LAK on r2SCAN geometries predicts that an O atom (bonded to 1 In and 2 Ga at 1.86 to 2.14 Å) in a-InGaZnO4 (cooling rate 3 K/ps) (non-defective cell, melt-quench realization 2) (remark: such values missed their lab check; a learned potential made the glass) has a C_Q(¹⁷O) of 5.27 MHz.